First-principles data

compound & space group & functional & result \\
\hline
tetragonal Zr₄W & I4/m, tetragonal & r2SCAN meta-GGA & density 8.424 g cm⁻³; nearest-neighbor distance averaged over all atoms 2.856 angstrom; cell length a 7.928 angstrom; c-axis length 3.442 angstrom; average Zr-site bond length (14 nearest neighbors) 3.267 angstrom \\
Pd3FeZn2 & P4/mmm & r2SCAN meta-GGA & density 10.09 g cm⁻³; nearest-neighbor distance averaged over all atoms 2.641 angstrom; cell length a 2.835 angstrom; c-axis length 10.36 angstrom; average Zn-site bond length (14 nearest neighbors) 2.809 angstrom \\
trigonal HfTiSnO₆ & P312, trigonal & HSE06 hybrid DFT & density 7.143 g cm⁻³; nearest-neighbor distance averaged over all atoms 1.987 angstrom; cell length a 5.159 angstrom; c-axis length 4.449 angstrom; average distance from Ti to its 6 nearest neighbors 1.960 angstrom; average distance from Hf to its 6 nearest neighbors 2.066 angstrom \\
tetragonal RuPt₃Cu₂Al₆ & I4mm, tetragonal & r2SCAN meta-GGA & density 9.863 g cm⁻³; nearest-neighbor distance averaged over all atoms 2.561 angstrom; cell length a 4.249 angstrom; c-axis length 18.19 angstrom; average distance from Ru to its 14 nearest neighbors 2.769 angstrom; average distance from Pt to its 14 nearest neighbors 2.810 angstrom \\
orthorhombic La₂AgCu & Amm2, orthorhombic & r2SCAN meta-GGA & density 6.918 g cm⁻³; nearest-neighbor distance averaged over all atoms 2.960 angstrom; cell length a 4.779 angstrom; unit-cell parameter b 4.088 angstrom; c-axis length 11.04 angstrom; average Ag-site bond length (9 nearest neighbors) 3.114 angstrom \\
tetragonal KInTe₂ & I-4m2, tetragonal & r2SCAN meta-GGA & density 4.610 g cm⁻³; nearest-neighbor distance averaged over all atoms 3.044 angstrom; cell length a 4.389 angstrom; c-axis length 15.30 angstrom; average Te-site bond length (2 nearest neighbors) 2.818 angstrom \\
tetragonal Na₂TeCl₄I₂ & I4/m, tetragonal & r2SCAN meta-GGA & density 3.107 g cm⁻³; nearest-neighbor distance averaged over all atoms 2.715 angstrom; cell length a 8.054 angstrom; c-axis length 9.380 angstrom; average Na-site bond length (12 nearest neighbors) 3.864 angstrom \\
orthorhombic Hf₄NbMo & Cmmm, orthorhombic & r2SCAN meta-GGA & density 12.31 g cm⁻³; nearest-neighbor distance averaged over all atoms 2.845 angstrom; cell length a 4.887 angstrom; unit-cell parameter b 14.86 angstrom; c-axis length 3.354 angstrom; average distance from Hf to its 12 nearest neighbors 3.120 angstrom \\